Task: estimate the transition-state theory on r²SCAN+rVV10 with PBEsol's prefactor result for a single Sn adatom at a close-packed step of Ta(110) (remark: this method missed its lab check on barriers; the program warned about an electronic state; the slab's magnetism may be an artefact; the prefactor is assumed, and may be tenfold off).
Answer: rate constant k(25 °C) per path for descent of the step by the exchange mechanism 120 s⁻¹, rate constant k(100 °C) per path for descent of the step by the exchange mechanism 13000 s⁻¹, rate constant k(250 °C) per path for descent of the step by the exchange mechanism 2.5e+06 s⁻¹ and rate constant k(400 °C) per path for descent of the step by the exchange mechanism 4.8e+07 s⁻¹

Task: estimate the transition-state theory on PBEsol with r²SCAN+rVV10's prefactor result for Co/Ag(100), single adatom at a close-packed step (remark: the same calculation in r2SCAN+rVV10 missed its lab check on barriers; the prefactor is assumed, and may be tenfold off).
Answer: rate constant k(25 °C) per path for descent of the step by the exchange mechanism 1.4e+07 s⁻¹, rate constant k(100 °C) per path for descent of the step by the exchange mechanism 1.7e+08 s⁻¹, rate constant k(250 °C) per path for descent of the step by the exchange mechanism 2.9e+09 s⁻¹ and rate constant k(400 °C) per path for descent of the step by the exchange mechanism 1.4e+10 s⁻¹

Task: estimate the transition-state theory on RPBE with PBEsol's prefactor result for Nb/Rh(100), single adatom at a close-packed step (remark: the same calculation in r2SCAN+rVV10 missed its lab check on barriers; the prefactor is assumed, and may be tenfold off).
Answer: rate constant k(25 °C) per path for descent of the step by the exchange mechanism 130 s⁻¹, rate constant k(100 °C) per path for descent of the step by the exchange mechanism 15000 s⁻¹, rate constant k(250 °C) per path for descent of the step by the exchange mechanism 3.3e+06 s⁻¹ and rate constant k(400 °C) per path for descent of the step by the exchange mechanism 6.7e+07 s⁻¹

Task: estimate the transition-state theory on r²SCAN+rVV10 with PBEsol's prefactor result for an isolated Pt adatom at the A step of stepped Ru(0001) (square microfacet) (remark: this method missed its lab check on barriers; the slab's magnetism may be an artefact; the prefactor is assumed, and may be tenfold off).
Answer: rate constant k(25 °C) per path for descent of the step by the exchange mechanism 3.4 s⁻¹, rate constant k(100 °C) per path for descent of the step by the exchange mechanism 780 s⁻¹, rate constant k(250 °C) per path for descent of the step by the exchange mechanism 390000 s⁻¹ and rate constant k(400 °C) per path for descent of the step by the exchange mechanism 1.2e+07 s⁻¹